Computed values

RhSc3 (0 0 1) surface (Pnma), 9.0 Å thick / HSE / work function: 2.89 eV
NiDy2BaO5 (1 0 0) surface (Immm), 3.7 Å thick / GGA-PBEsol / work function: 3.04 eV
Zr2Te (C2/m), (100) surface, 7.6 Å film / GGA-PBEsol / work function: 4.02 eV
Sn2GaSb (1 1 0) surface (I-42d), 4.5 Å thick / HSE / work function: 4.30 eV